First-principles data

gaseous C2F3I, name: trifluoroiodoethylene
functional: ωB97M-V//ωB97X-D3(BJ)
I 5p contribution to the orbital from which the electron is removed in vertical ionisation: 44 %
C 2p contribution to the orbital from which the electron is removed in vertical ionisation: 35 %
F 2p contribution to the orbital from which the electron is removed in vertical ionisation: 16 %
proportion of the orbital vacated on vertical ionisation lying outside the occupied shells of the free atoms: 5 %
RMS radius of the orbital vacated by vertical ionization: 1.9 angstrom

gaseous Ge(CH2tBu)Cl3, name: trichloro(neopentyl)germane
functional: ωB97M-V without VV10//ωB97X-D3(BJ)
μ_tot: 3.30 D

Ga2O3 bulk in C2/m, etch reaction 1/2 Ga2O3(s) + 3 CH3COOH(g) → Ga(CH3COO)3(g) + 1.5 H2O(g)
functional: ωB97M-V//r2SCAN+rVV10
remark: only r2SCAN+rVV10 has a lab check's verdict
energy of the overall reaction per atom removed: 0.42 eV

gallium arsenide (GaAs) in F-43m, cubic, ordered alloy with silicon at a site fraction x = 1/8 on the gallium sublattice, neutral Ga7SiAs8 cell of symmetry F-43m, in tension along [111], other stresses relaxed
functional: r2SCAN
true tensile stress σ at ε = 15%: 11.5 GPa
true tensile stress σ at ε = 17.5%: 11.8 GPa
true tensile stress σ at ε = 18.8%: 11.7 GPa
true tensile stress σ at ε = 20%: 10.7 GPa